[DD-RSH-CAM] ordered Mg₀.₂₅Zn₀.₇₅Se [P4̄3m], fluorine interstitial (Fᵢ), ordered alloy: shortest F–Mg bond length, q = +1 = 1.90 angstrom, shortest F–Mg bond length, q = -1 = 1.94 angstrom